{"compound": "hydroxylated (-111) surface of monoclinic HfO2 with 2.3 terminal and 2.3 bridging OH groups per nm²", "system": "adsorbed product of the step O-H* + HfCp(NMe2)3 → O-Hf(NMe2)3* + CpH, areal coverage of 0.76 per square nanometer", "method": "r²SCAN on r²SCAN+rVV10 geometries", "remark": "the product may have lower forms", "shift of the vacuum level by the adsorbate (relative to the adsorbate-free surface) [eV]": -0.58}
{"compound": "Si2N2O with an amorphous structure", "system": "reaction Si-O + NH3 → Si-NH2 + H-O of one molecule with one Si-O bond, minimum over the sampled bonds of this type", "method": "rev-vdW-DF2 on r²SCAN+rVV10 geometries", "remark": "barely checked against measurements; a learned potential made the glass; probably about 0.2 eV too low, to judge by coupled cluster on molecules; the attacked bond doesn't fully break", "transition-state energy (relative to the free gas and the empty glass) [eV]": 0.29}
{"compound": "gaseous [InPh3]2", "method": "PBE0-D3(BJ)", "dipole moment [D]": 0.98, "HOMO energy [eV]": -6.93, "calculated HOMO-LUMO gap [eV]": 5.49, "zero-point energy [kJ/mol]": 1426.4, "standard entropy at 298 K [J/(mol K)]": 909, "harmonic wavenumber of the strongest infrared band [cm-1]": 723}
{"compound": "(10-14) NiCl2 with one additional NiCl2 unit", "system": "reaction Ni* + 2 Cl* + 2 PMe3(g) → NiCl2(PMe3)2(g) at the added Ni atom (originally bonded to 4 Cl), 1.44 nm² slab cell", "method": "RPBE//r²SCAN+rVV10", "remark": "not checked against measurements; another spin state is close in energy; its electronic state is in doubt", "overall reaction energy per atom removed [eV]": -2.20}